First-principles data

Within LDA, a neutral lithium-on-niobium antisite defect in ordered LiTa$_{0.5}$Nb$_{0.5}$O$_3$ (R3, No. 146) (40-atom host supercell) is found to have a theoretical largest eigenvalue gap in the neighborhood of the Fermi level of 3.303 eV and a theoretical highest occupied to lowest unoccupied eigenvalue gap of 0.000 eV.

Within PBE, a neutral sulfur vacancy (next to 1 Cd and 3 Zn) in ordered Mg$_{0.25}$Cd$_{0.5}$Zn$_{0.25}$S (P3m1, No. 156) (32-atom host supercell) is found to have a theoretical largest eigenvalue gap in the neighborhood of the Fermi level of 1.585 eV and a theoretical highest occupied to lowest unoccupied eigenvalue gap of 1.585 eV.

Within r2SCAN+rVV10, a neutral selenium vacancy in ordered WS$_{0.5}$Se$_{0.5}$Te (P3m1, No. 156) (24-atom host supercell) is found to have a theoretical largest eigenvalue gap in the neighborhood of the Fermi level of 0.388 eV and a theoretical highest occupied to lowest unoccupied eigenvalue gap of 0.388 eV.

Sn3GeO8 (Immm) was studied in HSEsol, where its theoretical largest eigenvalue gap in the neighborhood of the Fermi level equals 2.216 eV and its theoretical highest occupied to lowest unoccupied eigenvalue gap equals 2.216 eV.